With HSE06, we obtain for F on C's site next to a vacancy of Si in 4H-SiC [P63mc] (4H polytype, charge -2, spin 1/2, on the hexagonal site of Si and the quasi-cubic site of C, about C1 symmetry, nucleus: Si with 4 C at 1.84 to 1.89 Å, 1.84 Å from the atom with the most spin) a spin density integrated over the atom's Voronoi cell of 0.009 electrons, a s-orbital spin population in the atom's PAW sphere of -0.004 electrons, a net p-electron spin within the atom's projector augmented-wave sphere of -0.008 electrons and a d-orbital spin population in the atom's PAW sphere of 0.011 electrons. With r2SCAN, we obtain for v_O in alpha-Al2O3 [R-3c, #167] (global-minimum configuration found for each charge state) (remark: not checked against measurements) a lowest of the three principal elastic dipole components, charge +2, Fermi level pinned to the VBM (positive = lattice dilation) of -0.1 eV, an intermediate principal value of the force dipole tensor (elastic dipole, positive for dilation of the crystal) in the +2 charge state, E_F at the valence band top of 1.2 eV and a maximum principal elastic dipole, charge +2, E_F − E_VBM = 0 (positive for expansion) of 17.1 eV. Calculations on the initial uptake of tetrakis(dimethylamido)hafnium after the inhibitor butylamine (100 Pa; a layer with a one-molecule gap in each cell wherever it stays) on pair of bare Ru(0001) and, as its reference, amorphous HfO2 with 6.7 OH/nm² (10 Pa precursor partial pressure) with transition-state theory on r2SCAN+rVV10 (no better than guessing on published processes) (remark: this method missed its lab check on sticking probabilities; first steps on ideal surfaces, not a film's selectivity; one patch of a glass that a learned potential made; this approach missed its lab check on selectivity) yield a log10 uptake rate on Ru(0001) minus log10 uptake rate on HfO2 at 150 °C of 0.0. With r2SCAN+rVV10, we obtain for a free-standing (100) nanosheet of β-Ga2O3 (C2/m) containing 6 layers of cations (hkl for a 12.2 × 3.0 × 5.8 Å cell, ε_biax = -2%, bare) (remark: not checked against measurements) a longitudinal in-plane stress along the cell's 2.98 Å side in an equally strained bulk crystal (tension taken as positive) of -6.04 GPa, an in-plane stress σ orthogonal to the 2.98 Å cell vector (bulk reference at the same strain, + tensile, − compressive) of -4.68 GPa, an unsigned in-plane shear stress of the strain-matched bulk in the direction of the 2.98 Å cell edge of 0.00 GPa, a diagonal component of the surface stress tensor along the 2.98 Å cell edge (tension positive) of 3.04 N/m, a surface stress f_⊥ (perpendicular to the 2.98 Å cell edge, positive for tension) of 0.94 N/m and a magnitude of the surface stress f_xy (x along the 2.98 Å cell edge) of 0.00 N/m. Calculations on a Ga atom (bonded to 5 O at 1.82 to 2.09 Å) in amorphous oxide with a metal composition of In:Ga:Zn = 1:3:6 (quenched, defect-free, sample ID 2) with r2SCAN with semicore states (remark: such values missed their lab check; a learned potential made the glass) yield a ⁷¹Ga quadrupole coupling constant (C_Q) of -24.7 MHz. With r2SCAN-D4//ωB97X-D3(BJ), we obtain for the removal of one iodine atom from an isolated NiI2 molecule to leave NiI (remark: not checked against measurements) a bond strength (BDE, 0 K) of 3.01 eV. Calculations on Al on Si's site next to interstitial Fe in diamond cubic Si [Fd-3m] (in its lowest form at each charge) with r2SCAN yield a lowest of the three principal elastic dipole components, charge +1, Fermi level pinned to the VBM (positive = lattice dilation) of 3.6 eV, an intermediate principal value of the force dipole tensor (elastic dipole, positive for dilation of the crystal) in the +1 charge state, E_F at the valence band top of 5.3 eV and a maximum principal elastic dipole, charge +1, E_F − E_VBM = 0 (positive for expansion) of 7.4 eV. With r2SCAN+rVV10, we obtain for polar orthorhombic ZrO2 containing Si on 3.12% of cation sites and uncompensated V_O on 3.12% of O sites (0 GPa, Zr31SiO62 quasirandom supercell, single configuration) an average transverse effective charge Z*_T of Si of 4.38 e, an average transverse effective charge Z*_T of Zr of 5.25 e and an average transverse effective charge Z*_T of O of -2.70 e. With CCSD(T)//ωB97X-D3(BJ), we obtain for the gas-phase dissociative electron attachment e⁻ + SiH3(OEt) → SiH3⁻ + OEt (remark: not checked against measurements; a structure keeps a stray imaginary mode) a thermochemical onset at 0 K of 3.36 eV. Calculations on P_Zn in ZnO (charge +3, defect conc. 1E20 cm-3, w/o free-carrier scattering) with PBEsol (partly with r2SCAN force constants) + T-matrix and Boltzmann transport (remark: the same calculation in r2SCAN missed its lab check on dopants that give free carriers; the defect's scattering is probably a little low) yield an in-plane (⊥ c) lattice thermal conductivity at 300 K of 21.6 W/m-K and a lattice thermal conductivity along the c axis at 300 K of 23.7 W/m-K. With ωB97X-D3(BJ), we obtain for gaseous Fe(CO)4(CNMe)⁺ (doublet, cation of: tetracarbonyl(methyl isocyanide)iron) a zero-point energy of 2.230 eV. Calculations on gaseous Te(OH)2 with PBE0-D3(BJ) yield a total dipole moment of 0.61 D, a HOMO energy level of -6.22 eV, a calculated HOMO–LUMO gap of 4.63 eV, a ZPVE of 72.4 kJ mol⁻¹, a standard entropy S° at 298 K of 294 J/(mol K) and a calculated harmonic wavenumber of the strongest IR absorption band of 3872 1/cm. Calculations on an interstitial H2 molecule in a-InZnO with In:Zn = 1:5 (mean over sites beside voids) with r2SCAN + transition-state theory (remark: a learned potential made the glass; not checked against measurements) yield a log10 of the lowest-barrier hop rate per second, H2 → H on metal + hydroxyl, charge 0, 100 °C of 6.1, a log10 of the lowest-barrier hop rate per second, H2 → H on metal + hydroxyl, charge 0, 250 °C of 7.8 and a log10 of the lowest-barrier hop rate per second, H2 → H on metal + hydroxyl, charge 0, 400 °C of 8.7. Calculations on the reaction AlHCl2* → AlCl2* + H* on Ir(111) with r2SCAN+rVV10//rev-vdW-DF2 (remark: the same calculation in rev-vdW-DF2 missed its lab check) yield an E_a,app (from the gas-phase reactant) of -3.40 eV. With LAK + Landauer transport, we obtain for the 22° asymmetric grain boundary (10 -9 -1 7)/(5 -11 6 7) containing O solute atoms in close-packed hexagonal Ru (lowest-energy configuration found, 3.37 solute atoms/nm²) (remark: the same calculation in r2SCAN missed its lab check on pure metals' clean boundaries; a lower structure may exist) a solute-induced increase in specific grain boundary resistance of 0.144 fΩ m², a Sharvin-corrected specific resistance of 0.808 fΩ m², an average reflection probability R for electrons incident from the (10 -9 -1 7) grain of 55.8 %, an average reflection probability R for electrons incident from the (5 -11 6 7) grain of 56.8 % and a Landauer conductance per unit area of 0.6964 ×10¹⁵ S/m². With r2SCAN ΔSCF on r2SCAN+rVV10 geometries, we obtain for an N atom (bonded to 2 C, and to Si of the surface) of intact adsorbed pyridine on (101) face of alpha-cristobalite (SiO2) bearing 4.9 fluorine atoms per square nanometer (coverage 0.61 × 10¹⁴ cm⁻²) (remark: its lab check passed, but had no case like this) a N 1s binding energy (referenced to the vacuum level of the adsorbate-free surface, calibrated to one measured line) of 406.33 eV. Calculations on the reaction MoO2Cl2 → MoOCl2* + O* on TiC (100), bare (1.21 nm² supercell) with rev-vdW-DF2//r2SCAN+rVV10 (remark: r2SCAN+rVV10 missed its lab check on barriers; a higher saddle may lie on the way) yield an activation barrier from the adsorbed state of 1.70 eV and a transition-state level, with the zero of energy at the separated reactants of -1.57 eV. With LAK ΔSCF on r2SCAN geometries, we obtain for the metal atom (of those within 4 Å) whose 1s level changes most at an O vacancy (charge +2) in indium gallium oxide (amorphous, 1 In per 1 Ga) (remark: not checked against measurements; a learned potential made the glass; without the cell's charged background, about 0.2 eV higher per unit of positive charge; some sites include a lasting rearrangement of the glass) a mean shift in In 3d core-electron binding energy (ΔCEBE) across the 4 sites whose first coordination shell is 5 O, measured from the In average in the defect-free film of 0.32 eV and a mean shift in In 3d core-electron binding energy (ΔCEBE) across the 4 sites whose first coordination shell is 6 O, measured from the In average in the defect-free film of -0.18 eV. With HSE06 on r2SCAN geometries, we obtain for a Zn atom (neighbours O at 1.95, 1.98 and 1.99 Å; H at 1.64 Å; nearest metal Zn at 2.77 Å; 1.64 Å from the defect) at an O vacancy holding two H (charge 0; as two H on metals; the missing O was bonded to 1 In and 3 Zn; nearest metals Zn at 1.9 Å, Zn at 2.1 Å, Zn at 2.2 Å, In at 2.3 Å and Zn at 3.0 Å) in indium zinc oxide (amorphous, 1 In per 3 Zn) (remark: such values missed their lab check; a learned potential made the glass) an electric quadrupole interaction constant C_Q(⁶⁷Zn) of -14.6 MHz and a quadrupolar asymmetry parameter η_Q of 0.25. With HSE06 on r2SCAN geometries, we obtain for a Ga atom (bonded to 5 O; 3.64 Å from the defect) at interstitial H (charge -1; as H on metal; nearest metals In at 1.7 Å, Ga at 2.4 Å, In at 2.6 Å, In at 3.1 Å and In at 3.2 Å) in amorphous InGaZnO4 (remark: such values missed their lab check; a learned potential made the glass; usually not the lowest form at this charge) a ⁷¹Ga quadrupole coupling constant (C_Q) of -22.5 MHz. Calculations on gaseous Ni(allyl) (name: (allyl)nickel) with ωB97M-V//ωB97X-D3(BJ) (remark: spin-contaminated) yield a C 2p character of the vertically ionized orbital of 76 %, a Ni 3d character of the vertically ionized orbital of 17 %, a vacated-MO fraction outside the free atoms' occupied AO shells (vertical ionization) of 5 % and a root-mean-square radius of the orbital emptied on vertical ionisation of 1.8 Å. With transition-state theory on r2SCAN+rVV10, we obtain for the reaction [C6H6N]* + HfCl4 → Cl* + [C6H6N]HfCl3 at a full inhibitor layer of aniline (bound by aniline + OH* → C6H6N* + H2O; 2.7 per nm²) on model native oxide of Mo: a-MoO3, 4.1 OH nm⁻² (surface cell area 1.46 nm², p = 10 Pa) (remark: not checked against measurements; from a constrained structure, not a true saddle; one patch of a glass that a learned potential made; the products lie above the transition state; with estimated vibrations) a log10 of net reaction events per site per second at 150 °C, disregarding competing reactions of -5.9, a log10 of net reaction events per site per second at 250 °C, disregarding competing reactions of -4.4 and a log10 of net reaction events per site per second at 350 °C, disregarding competing reactions of -3.8. With r2SCAN+rVV10, we obtain for initially bare Ag(111), after adsorbing 4.6 Cl per nm² (0.86 nm² cell) a mean Bader charge (added Cl bonded to 3 Ag, in an hcp hollow) of -0.52 e and a mean Cl-Ag bond length (added Cl bonded to 3 Ag, in an hcp hollow) of 2.609 Å. Calculations on the reaction cyclo[C(C)CHCHCHCH]* → cyclo[C(C)CCHCHCH]* + H* on Rh(111) with r2SCAN+rVV10//rev-vdW-DF2 (remark: not checked against measurements; the slab's lower magnetic state isn't used) yield a ΔE_rxn (species adsorbed separately) of 0.61 eV. With r2SCAN with semicore states, we obtain for a Ga atom (bonded to 5 O at 1.85 to 2.24 Å) in amorphous oxide with a metal composition of In:Ga:Zn = 3:2:1 (quenched, defect-free, sample ID 2) (remark: such values missed their lab check; a learned potential made the glass) a ⁷¹Ga quadrupole coupling constant (C_Q) of -15.2 MHz. With r2SCAN on r2SCAN+rVV10 geometries, we obtain for a C atom (in C4H11NSi; bonded to 3 H and N; C-N 1.50 Å) of reacted SiMe3(NMe2) (split into C4H11NSi (on N and Si), H (on N) and CH3 (on Si)) on clean β-Si3N4(0001) surface (coverage 0.67 × 10¹⁴ cm⁻²) (remark: the surface is metastable, as it has a lower form; other products may be lower) an initial-state Bader charge of C (no core hole) of 0.27 e, a Bader charge on C in the core-hole state, including the charge of the hole of -0.81 e and a core-hole-induced increase in the adsorbate's Bader electron count (overestimates CT) of 0.18. With RPBE//rev-vdW-DF2, we obtain for SiBrCH3 on Si-terminated C54-TiSi2(111) (remark: the same calculation in rev-vdW-DF2 missed its lab check) a formation energy relative to CH4(g), SiH4(g), HBr(g) and H2(g) of -0.37 eV. With HSE06, we obtain for Ba on Al's site in zinc-blende AlAs [F-43m] (with the pure elements as reservoirs) (remark: not converged with the cell's size; not checked against measurements) a defect formation energy of the +1 charge state for E_F at the valence band edge of 1.32 eV. Calculations on the reaction [C2H5O]* + Hf(NMe2)4 → NMe2* + [C2H5O]Hf(NMe2)3 (Hf(NMe2)4 = tetrakis(dimethylamido)hafnium) at a full inhibitor layer of ethanol (bound by EtOH → C2H5O* + ½ H2; 6.7 per nm²), less one molecule per cell, on TiN (100), bare (1.78 nm² supercell) with rev-vdW-DF2//r2SCAN+rVV10 (remark: not checked against measurements; other bonds change too) yield a ΔE_rxn (separated reactants → adsorbed products) of -0.03 eV and a ΔE_r for non-interacting reactants going to non-interacting products of 0.27 eV. With PBEsol, we obtain for an interstitial B at the Σ5 symmetric tilt grain boundary (310)[001] in Al3Sc with the L12 (Cu3Au) structure (Γ = 1/1.06 atoms/nm²) (remark: not checked against measurements) a solute-induced change in the work of separation per solute atom in the Rice-Wang model, solute staying where cleavage leaves it (negative = embrittling) of 0.43 eV. Calculations on the decomposition of surface-bound SiH3N(CH3)2 to surface-bound N(CH3)2 and SiH3 on silicon-terminated Mo5Si3(110) with rev-vdW-DF2 (remark: further bonds break past the saddle) yield a breaking N-Si bond distance at the TS of 2.43 Å, an imaginary frequency of the transition state (magnitude, rigid slab) of 101 1/cm, a net adsorbate charge at the transition state from Bader analysis of -0.67 e and a ZPE correction to E_a,fwd of 0.01 eV. Calculations on a Ga atom (neighbours O at 1.86, 1.90, 1.92, 2.03 and 2.05 Å; nearest metal Zn at 2.70 Å; 3.94 Å from the defect) at interstitial H (charge +1; as a hydroxyl; nearest metals Zn at 2.5 Å, In at 2.7 Å, In at 2.7 Å, In at 2.7 Å and Zn at 2.9 Å) in amorphous oxide with a metal composition of In:Ga:Zn = 2:1:3 with r2SCAN (remark: not checked against measurements; a learned potential made the glass; includes a lasting rearrangement of the glass; without the cell's charged background, about 0.2 eV higher per unit of positive charge; with the core hole its sign may differ) yield an initial-state Ga 1s core-level binding energy shift relative to the Ga average in the defect-free film of 0.14 eV and an initial-state gallium 1s core-electron binding energy minus that of the same atom without the defect of 0.23 eV.